DFT results

RPBE on rescaled rev-vdW-DF2 geometries gives one nitrogen atom incorporated on the ruthenium sublattice of RuAl at 2.1 Å below the Al/Ru-terminated (110) face (N displaced from the lattice site after relaxation) (remark: the same calculation in rev-vdW-DF2 missed its lab check on pure metals) a substitution energy E_sub with NH₃ gas minus 3/2 H₂ as the N reservoir and solid Ru as the Ru reservoir of 2.60 eV and a segregation energy relative to the equivalent site 4.2 Å below the surface (negative if this site is favored) of -0.51 eV.
rev-vdW-DF2 gives Hf(NH₂)I₄(ads) on HfN(100) with Hf/N termination (remark: this method missed its lab check; the program warned about an electronic state) an E_f (vs. Hf(s), HI(g), NH₃(g), H₂(g)) of -10.82 eV.